Formula & Case & Method & Remark & Result \\
\hline
rutile TiO$_2$ with 4 F_O and 1 V_Ti per 16-f.u. cell & lowest-energy configuration found, relaxed to zero stress, space group P1, parent rutile axes with a ≤ b & r2SCAN+rVV10 & not checked against measurements & a 4.599 Å; lattice parameter b 4.599 Å; c 2.946 Å; V/f.u. 31.15 Å³; max. cell-angle deviation from 90° 0.3 degrees \\
clean Cu(111) surface after uptake of 18.2 S atoms/nm² & reaction 1/2 S2(g) → S(surface), 0.66 nm^2 surface supercell & r2SCAN+rVV10 & this method missed its lab check; a rebuilt layer, which a real surface needn't reach & average ΔE of reaction over the coverage range from zero to the present coverage -1.51 eV; coverage-averaged reaction energy, 13.7 nm⁻² → this coverage -1.11 eV \\
model SiOCH: methylated a-SiO$_2$, 2.8 Si-CH$_3$ nm⁻², 1.4 OH nm⁻² & reaction O-[C5H10F3Si]* + Ru(EtCp)2 → O-Ru(EtCp)* + [C5H10F3Si]EtCp (Ru(EtCp)2 = bis(ethylcyclopentadienyl)ruthenium) at a full inhibitor layer of (dimethylamino)dimethyl(3,3,3-trifluoropropyl)silane (bound by SiMe2(C2H4CF3)(NMe2) + H* → SiC5H10F3* + C2H7N; 0.7 per nm²), 1.45 nm² surface unit cell, gas-phase pressure of 10 Pa & transition-state theory on ωB97M-V//r2SCAN+rVV10 & not checked against measurements; a higher saddle may lie on the way; from a constrained structure, not a true saddle; one patch of a glass that a learned potential made; the slab may have a lower form; with estimated vibrations & log10 of the site-normalised net rate (s⁻¹) at 150 °C, parallel reactions not considered -40.9; log10 of the site-normalised net rate (s⁻¹) at 250 °C, parallel reactions not considered -32.3; log10 of the site-normalised net rate (s⁻¹) at 350 °C, parallel reactions not considered -26.4 \\
gas-phase dissociative ionization e⁻ + Ru(EtCp)2 → Ru(EtCp) + EtCp⁺ + 2 e⁻ & - & PBE0-D3(BJ)//ωB97X-D3(BJ) & not checked against measurements; a ground state's spin is unsure & thermochemical reaction threshold ΔE(0 K) 13.67 eV \\
an isolated pair of neutral Sc and Ni atoms & lowest electronic state found, relative to the separate atoms & scalar-relativistic LDA & not checked against measurements & energy relative to the separated atoms at R = 0.5 Å 1063.7 eV; energy relative to the separated atoms at R = 0.6 Å 541.5 eV; energy relative to the separated atoms at R = 0.7 Å 290.6 eV; energy relative to the separated atoms at R = 0.8 Å 165.0 eV; energy relative to the separated atoms at R = 0.9 Å 96.91 eV; energy relative to the separated atoms at R = 1 Å 56.66 eV \\
isolated SnO$_2$(110) slab of 6 cation planes built from the α-PbO$_2$-like Pbcn phase & indexing cell: 4.7 × 5.7 × 5.2 Å, adsorbates: none & r2SCAN+rVV10 & not checked against measurements & average bond length d$_{avg}$ of surface O coordinated to 2 metal atoms 2.00 Å; ⟨q$_{Bader}$⟩ of surface O_2c -1.19 e; average bond length d$_{avg}$ of surface O coordinated to 3 metal atoms 2.06 Å; ⟨q$_{Bader}$⟩ of surface O_3c -1.27 e \\
net process consuming one MoBr4(g) and 4/3 (CH3)2NNH2(g) and producing 4/3 CH3NCH2(g), 2/3 N2(g) and 4 HBr(g) per atom of solid Mo deposited & - & r2SCAN+rVV10//rev-vdW-DF2 & this method missed its lab check, putting depositions too far uphill & reaction energy (electronic) 2.20 eV; reaction free energy at 200 °C with each gas at 1 bar -0.76 eV; reaction free energy at 300 °C with each gas at 1 bar -1.26 eV; reaction free energy at 400 °C with each gas at 1 bar -1.75 eV \\
amorphous multicomponent oxide with In, Ga and Zn cations in a mole ratio of 4:2:3 & Ga atom (with a share of the trapped electrons; neighbours O at 1.88, 1.89 and 1.95 Å; nearest metal Ga at 2.77 Å; 1.53 Å from the defect) at an O vacancy (charge 0; the missing O was bonded to 2 In and 2 Ga; nearest metals Ga at 1.5 Å, Ga at 1.9 Å, In at 2.4 Å, In at 2.5 Å and Zn at 3.5 Å) & r2SCAN & a learned potential made the glass; it may ionize in a larger cell & change in s-orbital occupation in the atomic sphere relative to the same atom in the defect-free structure 0.09 \\